Calculated properties

a free-standing (110) film of 8 cation layers cut from anatase (I41/amd) TiO2, bare by r2SCAN+rVV10 (remark: not checked against measurements) → surface energy per unit area (mean of both faces) 1.5 J m⁻², absolute vacuum-level difference between the two surfaces 0.00 eV
isolated slab with 5 metal-atom layers built from bulk P21/c HfO$_{2}$ in the (111) orientation, exchange of one O for 2 F on both faces, 2 per face per 49 Å² cell by one-shot HSE06 on r2SCAN+rVV10 orbitals and geometries (remark: not checked against measurements) → surface energy per unit area (mean of both faces, relative to the crystal and free HF and H2O at 0 K) 0.0 J m⁻², E$_{form}$ referenced to monoclinic P21/c bulk and free molecular HF and H$_{2}$O at 0 K 11.0 meV per cation, reaction energy relative to the bare film per O replaced by 2 F, consuming HF and releasing H$_{2}$O (negative if favorable) -1.993 eV, ionisation potential shift relative to the clean slab (measured from the bulk valence band maximum, averaged over the two faces) 1.18 eV
free-standing α-Al$_{2}$O$_{3}$(0001) thin film (corundum, R$\bar{3}$c, 8 cation layers), indexed in a 4.8 × 4.8 × 13.0 Å basis, double-sided H$_{2}$O adsorption, 1 per side per 20 Å² cell by PBEsol on r2SCAN+rVV10 geometries (remark: the same calculation in r2SCAN+rVV10 missed its lab check) → surface energy per unit area (mean of both faces, relative to the crystal and free H2O at 0 K) 0.6 J m⁻², [E(slab + n H$_{2}$O) − E(bare slab) − n E(H$_{2}$O)]/n -1.532 eV
free-standing (0001) film of 4 cation layers cut from layered hexagonal (P63/mmc) GaN, indices in the a, b, c = 3.3, 3.3, 4.7 Å setting, adsorbate-free by PBEsol on r2SCAN+rVV10 geometries (remark: not checked against measurements) → surface energy per unit area (mean of both faces) 0.4 J m⁻², total energy minus that of bulk wurtzite (B4, P63mc) 588.6 meV per cation, energy of the crystal that it was cut from relative to the bulk wurtzite (P63mc) phase 470.8 meV per cation, absolute vacuum-level difference between the two surfaces 0.03 eV